{"compound": "alpha-quartz SiO2", "space_group": "P3221", "system": "nitrogen at the oxygen position complexed with sulfur at the oxygen position (N_{O}–S_{O}), charge +1, C1 symmetry, local vibrational mode: the only one, in a phonon gap", "method": "r²SCAN", "KE(defect N)/KE(mode)": 0.76, "mode KE fraction on one Si (1.77 Å from defect N)": 0.08, "mode KE fraction on one Si (1.76 Å from defect N)": 0.08, "angle between the c axis and the displacement of the defect N atom [deg]": 56}
{"compound": "amorphous InGaZnO4 (a-InGaZnO4)", "system": "O atom (bonded to 2 In, 1 Ga and 1 Zn; 3.61 Å from the defect) at an O vacancy holding one H (charge +1; as H on metal; the missing O was bonded to 3 In and 1 Ga; nearest metals Ga at 1.9 Å, In at 2.2 Å, In at 2.4 Å, In at 2.6 Å and Ga at 3.6 Å)", "method": "r²SCAN", "remark": "such values missed their lab check; a learned potential made the glass", "¹⁷O C_Q [MHz]": 3.97, "EFG tensor asymmetry": 0.74}